Calculations on La6MnZnN2 (space group I4/mmm) (-2.4% biaxial strain in the (110) plane) with HSE yield a computed band gap of 0.00 eV.
With r²SCAN, we obtain for the barium strontium zinc sulfide Ba$_2$SrZnS$_4$ (space group Cmmm) a computed smallest direct gap of 1.642 eV.
Calculations on thallium bismuth disulfide (space group R3m) (in the unit cell of TlBiSe$_2$) with GGA-PBEsol yield a lowest optical phonon at the zone centre (negative if imaginary) of 34.54 cm⁻¹.
Calculations on RbVF3 (space group Pm-3m) with r²SCAN yield a largest spin moment on one atom of 2.422 μB.